Simulation summary

V_Si near the interface of SiO2 on the polar faces of 4H-SiC, 3.8 Å into the 4H-SiC from interface 2, the C face, (000-1), of 4H-SiC against SiO2, at a site bonded to 4 C by TASK (remark: one site in one model; a metastable level in HSE06; the defect moves or rebonds away from this site; the same calculation in HSE06 missed its lab check) -> +1/-1 CTL referenced to the 4H-SiC VBM 1.45 eV